First-principles data

Formula  Symmetry  Case  Functional  Remark  Isotropic ¹⁷O hyperfine coupling a [MHz]  Axial ¹⁷O hyperfine coupling b (A∥ = a + 2b) [MHz]  Quadrupole coupling eQVzz/h of ¹⁷O [MHz]  Net spin on the atom (in its Voronoi cell) [electrons]
α-quartz SiO2  P3221  As on Si's site next to interstitial F, charge -1, spin 1/2, about C1 symmetry, nucleus: O with 2 Si at 1.61 to 1.63 Å, 4.24 Å from the atom with the most spin  DD-PBE0 on HSE06 geometries  this charge is never the stable one  -3.99  -1.85  -4.81  0.010